Computed values

1. PbCd<sub>4</sub>TeSe<sub>4</sub> (Cm): DFT-PBEsol m<sub>e</sub>* 0.35 m_e
2. Bi<sub>4</sub>Se<sub>3</sub>O<sub>4</sub> (Amm2): DFT-PBEsol m<sub>e</sub>* 0.38 m_e
3. Ba4SrTe5 (R-3m): MS-PBEl m<sub>e</sub>* 0.40 m_e
4. Cs<sub>2</sub>SeF<sub>2</sub>Br<sub>3</sub>Cl (Fmm2): rMS-RPBEl m<sub>e</sub>* 1.37 m_e
5. ordered In<sub>0.5</sub>Al<sub>0.5</sub>O (Cm): rVV10 m<sub>e</sub>* 0.42 m_e
6. SrAu<sub>2</sub>GeS<sub>2</sub>Se<sub>2</sub> (C2): DFT-r2SCAN m<sub>e</sub>* 0.34 m_e
7. ordered Sr<sub>0.5</sub>Ca<sub>0.5</sub>I<sub>0.25</sub>Br<sub>1.75</sub> (Cm): rVV10 m<sub>e</sub>* 0.34 m_e
8. ordered In<sub>0.4</sub>Ga<sub>0.4</sub>Al<sub>0.2</sub>Sb (I-4m2): DFT-HSE06 m<sub>e</sub>* 0.04 m_e
9. KBrF<sub>2</sub> (P6<sub>3</sub>/mmc): TASK m<sub>e</sub>* 1.92 m_e
10. ordered Ge<sub>0.5</sub>Si<sub>0.5</sub>SSe (C2): DFT-HSE06 m<sub>e</sub>* 0.80 m_e
11. Pb<sub>2</sub>WO<sub>5</sub> (C2/c): SOGGA m<sub>e</sub>* 0.50 m_e
12. In<sub>6</sub>P<sub>3</sub>As<sub>2</sub>Sb (Pmm2): EV93 m<sub>e</sub>* 0.04 m_e
13. Rb<sub>2</sub>Ca<sub>2</sub>H<sub>4</sub>ClF (I4/mmm): DFT (LDA) m<sub>e</sub>* 0.45 m_e
14. LuSi2NbO8 (I-4m2): TM (remark: doubtful) m<sub>e</sub>* 2.18 m_e
15. CsSrAs (P4/nmm): DFT-PBEsol m<sub>e</sub>* 0.22 m_e
16. cesium hexachloroantimonate (R-3): DFT-PBEsol m<sub>e</sub>* 1.04 m_e
17. ordered Sc<sub>0.25</sub>In<sub>0.25</sub>Al<sub>0.5</sub>N (P2/m): mBJ (remark: doubtful) m<sub>e</sub>* 0.73 m_e
18. SrLiSb (P-6m2): DFT-PBEsol m<sub>e</sub>* 0.61 m_e
19. Rb<sub>2</sub>TlSbO<sub>4</sub> (Imm2): r²SCAN+D3(BJ)-ATM m<sub>e</sub>* 0.73 m_e
20. LaSnSbS<sub>6</sub> (P312): DFT-PBEsol (remark: doubtful) m<sub>e</sub>* 0.45 m_e
21. CsYIn<sub>2</sub>Br<sub>5</sub>Cl (P1): HISS (remark: doubtful) m<sub>e</sub>* 1.05 m_e
22. SrCaHf3O8 (Cm): SOGGA m<sub>e</sub>* 1.08 m_e
23. Na<sub>2</sub>CdCl<sub>2</sub>Br<sub>2</sub> (I4/mmm): WC m<sub>e</sub>* 0.42 m_e
24. BeAg2TiO4 (I-42m): r²SCAN+D3(BJ) m<sub>e</sub>* 0.51 m_e